First-principles data

According to HISS, C_Si near the interface of SiO2 with the polar (0001) and (000-1) faces of 4H-SiC (1.7 Å into amorphous SiO2 from interface 1 (Si face, (0001), of 4H-SiC), site bonded to 4 O) (remark: one site in one model; shallow levels aren't counted) has a most stable charge state from the VBM to the CBM of 4H-SiC of 0.00 e.